triclinic BaP15 (#2), 300 K by r2SCAN+rVV10 (remark: metallic, and in good metals electrons carry most of the heat; the lattice part leaves out scattering by electrons, so may be too high) => lattice thermal conductivity within one 100 nm grain (a) 1.7 W/(m K), lattice thermal conductivity within one 100 nm grain (b) 2.9 W/(m K), lattice thermal conductivity within one 100 nm grain (c) 0.91 W/(m K)
alpha-AlHO2, 600 K by r²SCAN => lattice thermal conductivity within one 100 nm grain (a) 7.9 W/(m K), lattice thermal conductivity within one 100 nm grain (b) 17 W/(m K), lattice thermal conductivity within one 100 nm grain (c) 7.1 W/(m K)
Ba2Ca2Sb2O (I4/mmm), at 600 K by r2SCAN+rVV10 => lattice thermal conductivity within one 100 nm grain (a) 1.6 W/(m K), lattice thermal conductivity within one 100 nm grain (b) 1.6 W/(m K), lattice thermal conductivity within one 100 nm grain (c) 0.55 W/(m K)
Dy2MnNiO6 double perovskite, 300 K by r2SCAN+U => lattice thermal conductivity within one 100 nm grain (a) 4.2 W/(m K), lattice thermal conductivity within one 100 nm grain (b) 4.2 W/(m K), lattice thermal conductivity within one 100 nm grain (c) 4.3 W/(m K)
Zn2SnSiN4 (Pmn21), at 600 K by r²SCAN => lattice thermal conductivity within one 100 nm grain (a) 7.7 W/(m K), lattice thermal conductivity within one 100 nm grain (b) 5.9 W/(m K), lattice thermal conductivity within one 100 nm grain (c) 7.8 W/(m K)
orthorhombic NiO4SnZn (#74), 600 K by r2SCAN+U => lattice thermal conductivity within one 100 nm grain (a) 5.1 W/(m K), lattice thermal conductivity within one 100 nm grain (b) 7.2 W/(m K), lattice thermal conductivity within one 100 nm grain (c) 5.5 W/(m K)
monoclinic CoO3Zn (#15), 300 K by r2SCAN+U => lattice thermal conductivity within one 100 nm grain (a) 3.4 W/(m K), lattice thermal conductivity within one 100 nm grain (b) 5.5 W/(m K), lattice thermal conductivity within one 100 nm grain (c) 7.2 W/(m K)
bridgmanite (MgSiO3) (Pnma), at 600 K by r²SCAN => lattice thermal conductivity within one 100 nm grain (a) 6.3 W/(m K), lattice thermal conductivity within one 100 nm grain (b) 6.5 W/(m K), lattice thermal conductivity within one 100 nm grain (c) 6.4 W/(m K)
tetragonal AgGaGeS4 (#82), 300 K by r²SCAN => lattice thermal conductivity within one 100 nm grain (a) 1.5 W/(m K), lattice thermal conductivity within one 100 nm grain (b) 1.5 W/(m K), lattice thermal conductivity within one 100 nm grain (c) 1.8 W/(m K)
delafossite CuFeO2, 300 K by r2SCAN+U => lattice thermal conductivity within one 100 nm grain (a) 8.8 W/(m K), lattice thermal conductivity within one 100 nm grain (b) 8.8 W/(m K), lattice thermal conductivity within one 100 nm grain (c) 17 W/(m K)
rhombohedral F6PdTi (#148), 600 K by r²SCAN => lattice thermal conductivity within one 100 nm grain (a) 1.9 W/(m K), lattice thermal conductivity within one 100 nm grain (b) 1.9 W/(m K), lattice thermal conductivity within one 100 nm grain (c) 2.4 W/(m K)
orthorhombic HfMgN2 (#62), 300 K by r²SCAN => lattice thermal conductivity within one 100 nm grain (a) 7.3 W/(m K), lattice thermal conductivity within one 100 nm grain (b) 16 W/(m K), lattice thermal conductivity within one 100 nm grain (c) 5.2 W/(m K)